| compound | case | theory | remark | peak electron-impact total ionization cross section (TICS) [Å²] | electron energy at the ionization cross section maximum [eV] |
|---|---|---|---|---|---|
| gaseous Zr(MeCp) | name: (methylcyclopentadienyl)zirconium | binary-encounter-Bethe (BEB) theory on Hartree-Fock orbitals with an ωB97M-V threshold | not checked against measurements; Hartree-Fock's electronic state may differ from DFT's; a ground state's spin is unsure | 19.4 | 64 |
| gaseous GeH2(NHMe2) | name: (dimethylamine)dihydridogermanium | binary-encounter-Bethe (BEB) theory on Hartree-Fock orbitals with an ωB97M-V threshold | not checked against measurements | 12.8 | 64 |
| gaseous CuCl(py) | name: chloro(pyridine)copper | binary-encounter-Bethe (BEB) theory on Hartree-Fock orbitals with an ωB97M-V threshold | not checked against measurements; its ionization threshold is unsure; Hartree-Fock's electronic state may differ from DFT's | 17.5 | 84 |
| gaseous IF4 | name: iodine tetrafluoride | binary-encounter-Bethe (BEB) theory on Hartree-Fock orbitals with an ωB97M-V threshold | not checked against measurements | 7.17 | 114 |
| gaseous Ru(MeCp)(dmpd) | name: (2,4-dimethylpentadienyl)(methylcyclopentadienyl)ruthenium | binary-encounter-Bethe (BEB) theory on Hartree-Fock orbitals with an ωB97M-V threshold | not checked against measurements; Hartree-Fock's electronic state may differ from DFT's | 36.0 | 74 |
| gaseous GeEt2Cl2 | name: dichlorodiethylgermane | binary-encounter-Bethe (BEB) theory on Hartree-Fock orbitals with an ωB97M-V threshold | not checked against measurements | 19.9 | 72 |
| gaseous In(SiH3)3 | name: tris(silyl)indium | binary-encounter-Bethe (BEB) theory on Hartree-Fock orbitals with an ωB97M-V threshold | not checked against measurements | 17.8 | 60 |
| gaseous RuCl3 | name: ruthenium trichloride | binary-encounter-Bethe (BEB) theory on Hartree-Fock orbitals with an ωB97M-V threshold | not checked against measurements; Hartree-Fock's electronic state may differ from DFT's | 13.2 | 74 |
| gaseous RuBr4 | name: ruthenium tetrabromide | binary-encounter-Bethe (BEB) theory on Hartree-Fock orbitals with an ωB97M-V threshold | not checked against measurements; Hartree-Fock's electronic state may differ from DFT's | 19.5 | 66 |
| gaseous ZrF4(AsH3) | name: (arsine)tetrafluorozirconium | binary-encounter-Bethe (BEB) theory on Hartree-Fock orbitals with an ωB97M-V threshold | not checked against measurements; Hartree-Fock's electronic state may differ from DFT's | 11.1 | 98 |
| gaseous In(SH) | name: (sulfanyl)indium | binary-encounter-Bethe (BEB) theory on Hartree-Fock orbitals with an ωB97M-V threshold | not checked against measurements | 8.78 | 60 |
| gaseous YH(OEt)2 | name: diethoxohydridoyttrium | binary-encounter-Bethe (BEB) theory on Hartree-Fock orbitals with an ωB97M-V threshold | not checked against measurements; Hartree-Fock's electronic state may differ from DFT's | 18.3 | 78 |
| gaseous CrOCl2 | name: dichlorooxochromium | binary-encounter-Bethe (BEB) theory on Hartree-Fock orbitals with an ωB97M-V threshold | not checked against measurements; its ionization threshold is unsure; Hartree-Fock's electronic state may differ from DFT's | 9.99 | 79 |
| gaseous AuMe(PMe3) | name: methyl(trimethylphosphine)gold | binary-encounter-Bethe (BEB) theory on Hartree-Fock orbitals with an ωB97M-V threshold | not checked against measurements; Hartree-Fock's electronic state may differ from DFT's | 21.2 | 73 |
| gaseous TaCl4(NH2) | name: amidotetrachlorotantalum | binary-encounter-Bethe (BEB) theory on Hartree-Fock orbitals with an ωB97M-V threshold | not checked against measurements; Hartree-Fock's electronic state may differ from DFT's | 17.9 | 74 |
| gaseous SnCl3(OPh) | name: trichloro(phenoxo)tin | binary-encounter-Bethe (BEB) theory on Hartree-Fock orbitals with an ωB97M-V threshold | not checked against measurements | 24.7 | 75 |
| gaseous ZrS2 | name: zirconium disulfide | binary-encounter-Bethe (BEB) theory on Hartree-Fock orbitals with an ωB97M-V threshold | not checked against measurements; Hartree-Fock's electronic state may differ from DFT's | 14.0 | 54 |
| gaseous SiH2(iBu) | name: dihydrido(isobutyl)silicon | binary-encounter-Bethe (BEB) theory on Hartree-Fock orbitals with an ωB97M-V threshold | not checked against measurements | 14.8 | 70 |
| gaseous SiCl2(py) | name: dichloro(pyridine)silicon | binary-encounter-Bethe (BEB) theory on Hartree-Fock orbitals with an ωB97M-V threshold | not checked against measurements | 21.2 | 70 |
| gaseous PH(NH2) | name: amidohydridophosphorus | binary-encounter-Bethe (BEB) theory on Hartree-Fock orbitals with an ωB97M-V threshold | not checked against measurements; a structure keeps a stray imaginary mode | 6.79 | 64 |
| gaseous SiCl(NH2) | name: amidochlorosilicon | binary-encounter-Bethe (BEB) theory on Hartree-Fock orbitals with an ωB97M-V threshold | not checked against measurements | 8.91 | 67 |
| gaseous RhBr(CO)3 | name: bromotricarbonylrhodium | binary-encounter-Bethe (BEB) theory on Hartree-Fock orbitals with an ωB97M-V threshold | not checked against measurements; Hartree-Fock's electronic state may differ from DFT's | 16.1 | 84 |
| gaseous As(O)H2 | name: dihydridooxoarsenic | binary-encounter-Bethe (BEB) theory on Hartree-Fock orbitals with an ωB97M-V threshold | not checked against measurements; its ionization threshold is unsure | 5.44 | 73 |
| gaseous HfH2F | name: fluorodihydridohafnium | binary-encounter-Bethe (BEB) theory on Hartree-Fock orbitals with an ωB97M-V threshold | not checked against measurements; Hartree-Fock's electronic state may differ from DFT's; a structure keeps a stray imaginary mode | 6.35 | 71 |
| gaseous YCl3(AsH3) | name: (arsine)trichloroyttrium | binary-encounter-Bethe (BEB) theory on Hartree-Fock orbitals with an ωB97M-V threshold | not checked against measurements; its ionization threshold is unsure; Hartree-Fock's electronic state may differ from DFT's | 18.0 | 68 |
| gaseous AlF(NH2)2 | name: diamidofluoroaluminium | binary-encounter-Bethe (BEB) theory on Hartree-Fock orbitals with an ωB97M-V threshold | not checked against measurements | 8.32 | 84 |
| gaseous SbF2 | name: antimony difluoride | binary-encounter-Bethe (BEB) theory on Hartree-Fock orbitals with an ωB97M-V threshold | not checked against measurements | 5.52 | 89 |
| gaseous SiF(NCO) | name: fluoro(isocyanato)silicon | binary-encounter-Bethe (BEB) theory on Hartree-Fock orbitals with an ωB97M-V threshold | not checked against measurements | 7.51 | 90 |
| gaseous GeCl2(NHMe2) | name: dichloro(dimethylamine)germanium | binary-encounter-Bethe (BEB) theory on Hartree-Fock orbitals with an ωB97M-V threshold | not checked against measurements | 17.4 | 70 |
| gaseous SiCl4(PMe3) | name: tetrachloro(trimethylphosphine)silicon | binary-encounter-Bethe (BEB) theory on Hartree-Fock orbitals with an ωB97M-V threshold | not checked against measurements | 26.5 | 71 |
| gaseous PI2 | name: phosphorus diiodide | binary-encounter-Bethe (BEB) theory on Hartree-Fock orbitals with an ωB97M-V threshold | not checked against measurements | 14.0 | 54 |
| gaseous TeMe(CF3) | name: methyl(trifluoromethyl)tellurium | binary-encounter-Bethe (BEB) theory on Hartree-Fock orbitals with an ωB97M-V threshold | not checked against measurements | 11.3 | 82 |